First-principles data

formula  symmetry  method  mean Bader charge on strontium atoms [e]  mean Bader charge on calcium atoms [e]  mean Bader charge on rhodium atoms [e]  mean Bader charge on oxygen atoms [e]
Sr2CaRhO6  Fm-3m  r2SCAN  1.66  1.54  2.06  -1.15